Calculations on AlMnNi (No. 107) with r2SCAN yield a mass density of 6.01 g cm⁻³, a decomposition energy (negative if stable) of 80 meV/atom, a cohesive energy of 4.20 eV atom⁻¹ and an electronic density of states at the Fermi level N(EF) of 0.45 per eV per atom. In the lab, Cl3CsMn (Cl3CsMn I (rhombohedral, 9-layer), R-3m) shows a density of 3.48 g/cm³ (immersion). With r2SCAN+U+rVV10, we obtain for cubic Cl3CsMn a mass density of 3.70 g cm⁻³ and a decomposition energy (negative if stable) of -18 meV/atom.